DFT-PBEsol predicts that the (010) facet of orthorhombic Cu₂SiTe₃ [Fdd2] (6.2 Å thick layer) has a specific surface energy of 0.30 J/m2.
DFT-r2SCAN predicts that the (100) facet of tetragonal iron silicide (Fe₈Si) [I4/mmm] (10.9 Å thick layer) (remark: doubtful: it includes the strain energy of another functional's geometry) has a specific surface energy of 1.69 J/m2.
DFT-HSE06 gives the (11-20) facet of hexagonal NaGeP [P6₃mc] (5.4 Å thick layer) a specific surface energy of 0.51 J/m2.
PET-OMat-S (machine-learned potential) gives the (100) surface of Hf2NiSi2 [P4/mbm] (12.3 Å film) a specific surface energy of 2.03 J/m2.
MS-B86bl gives the (001) facet of tetragonal FePt₂ intermetallic [I4/mmm] (5.7 Å thick layer) (remark: doubtful: it includes the strain energy of another functional's geometry) a specific surface energy of 1.65 J/m2.
r2SCAN+SOC gives the (100) facet of tetragonal BaAg₂Sn₂ intermetallic [I4/mmm] (7.2 Å thick layer) a specific surface energy of 0.77 J/m2.
DFT-r2SCAN gives the (110) surface of Sr2MgSn [Fm-3m] (11.3 Å film) a specific surface energy of 0.52 J/m2.
PET-OMat-S (machine-learned potential) predicts that the (10-10) surface of Sc3AgIn2 [P-3m1] (4.3 Å film) has a specific surface energy of 1.10 J/m2.
DFT-HSE06 predicts that the (101) surface of Ca5Zn4Ga [P4/mmm] (10.6 Å film) (remark: doubtful: it includes the strain energy of another functional's geometry) has a specific surface energy of 0.81 J/m2.
TM predicts that the (100) facet of tetragonal MgTl₂SiTe₄ [I-42m] (4.2 Å thick layer) (remark: doubtful: it includes the strain energy of another functional's geometry) has a specific surface energy of 0.30 J/m2.
DFT-PBEsol predicts that the (001) facet of tetragonal Ag₄SiO₄ [P4₂/n] (7.0 Å thick layer) has a specific surface energy of 0.64 J/m2.
EAM (force field) gives the (10-10) facet of trigonal Ti₃MoAl₂ intermetallic [P-3m1] (11.6 Å thick layer) a specific surface energy of 1.34 J/m2.
HISS predicts that the (11-20) facet of rhombohedral InGa₃BP₅ [R3m] (5.7 Å thick layer) (remark: doubtful: it includes the strain energy of another functional's geometry) has a specific surface energy of 0.71 J/m2.
DFT-r2SCAN gives the (100) surface of CuCN2 [Cmcm] (5.9 Å film) (remark: doubtful: the cells may differ in a second way, such as a distortion that only some of them made, so their differences needn't come from the stated change) a specific surface energy of 0.38 J/m2.
DFT (LDA) gives the (101) facet of tetragonal barium cobalt silicide (BaCo₂Si₂) [I4/mmm] (11.1 Å thick layer) (remark: doubtful: it includes the strain energy of another functional's geometry) a specific surface energy of 1.59 J/m2.
DFT-PBEsol gives the (10-10) surface of IrRh2NiAl4 [R-3m] (3.6 Å film) a specific surface energy of 2.34 J/m2.
PET-OMAD-S (machine-learned potential) gives the (010) surface of BaRh2In5 [Immm] (7.8 Å film) a specific surface energy of 0.90 J/m2.
r2SCAN+rVV10+SOC predicts that the (0001) facet of rhombohedral TiW₃ intermetallic [R-3m] (5.5 Å thick layer) has a specific surface energy of 3.87 J/m2.
PET-OMat-S (machine-learned potential) predicts that the (001) surface of Cu7GaAl4 [P-1] (6.3 Å film) has a specific surface energy of 1.00 J/m2.
HISS gives the (11-20) surface of BaThSb2 [R-3m] (9.2 Å film) (remark: doubtful: it includes the strain energy of another functional's geometry) a specific surface energy of 0.82 J/m2.
WC gives the (110) facet of tetragonal HfPd₄Zn₅ intermetallic [P4/mmm] (8.7 Å thick layer) (remark: doubtful: it includes the strain energy of another functional's geometry) a specific surface energy of 1.71 J/m2.
r2SCAN+D4 gives the (100) facet of tetragonal ordered Cd₀.₈Zn₀.₂Te [I-4] (20.2 Å thick layer) (remark: doubtful: it includes the strain energy of another functional's geometry) a specific surface energy of 0.60 J/m2.
DFT-r2SCAN gives the (100) facet of monoclinic MnFe₂Ni₃ intermetallic [C2/m] (11.1 Å thick layer) a specific surface energy of 2.27 J/m2.
r2SCAN+D4 predicts that the (100) facet of tetragonal ordered Mg₀.₂₅Zn₀.₇₅O [I4/mmm] (8.5 Å thick layer) has a specific surface energy of 1.08 J/m2.
DFT-r2SCAN predicts that the (11-20) facet of hexagonal ScAl₂ intermetallic [P6/mmm] (6.7 Å thick layer) has a specific surface energy of 1.40 J/m2.
DFT-r2SCAN predicts that the (100) surface of YAu2Al2 [I4/mmm] (4.1 Å film) has a specific surface energy of 1.43 J/m2.
PET-OMAD-S (machine-learned potential) gives the (101) facet of tetragonal Ca₂MgCu₄ intermetallic [I4/mcm] (15.0 Å thick layer) a specific surface energy of 0.90 J/m2.
PET-OMat-S (machine-learned potential) gives the (11-20) surface of Ru5Co3 [P3m1] (4.0 Å film) a specific surface energy of 2.83 J/m2.
DFT-HSE06 predicts that the (110) facet of tetragonal TiPt₂Al intermetallic [P4/mmm] (8.0 Å thick layer) (remark: doubtful: it includes the strain energy of another functional's geometry) has a specific surface energy of 1.83 J/m2.
r2SCAN+rVV10 predicts that the (110) facet of cubic LiI (6.3 Å thick layer) has a specific surface energy of 0.34 J/m2.
r2SCAN+SOC gives the (100) facet of monoclinic tungsten tin fluoride (WSnF₅) [C2/c] (8.4 Å thick layer) a specific surface energy of -0.13 J/m2.
DFT-HSE06 gives the (11-20) facet of rhombohedral Cs₂Rb₂HgBi₂ intermetallic [R-3m] (6.4 Å thick layer) a specific surface energy of 0.16 J/m2.